First-principles data

(0001) surface of α-quartz SiO2 bearing 9.7 geminal silanols per nm², band of the antisymmetric deformation of CH3 bonded to Si (6 modes per cell) at the reacting site after the step O-H* + SiMe3(NMe2) → O-SiMe3* + HNMe2, 1.4 nm² cell / r²SCAN+rVV10 (remark: such values missed their lab check in r2SCAN+rVV10; the product may have lower forms) / intensity-weighted harmonic frequency ΣI_iω_i/ΣI_i 1454 cm⁻¹ / harmonic wavenumber ν̃ of the deuterated analogue (D instead of H) 1049 cm⁻¹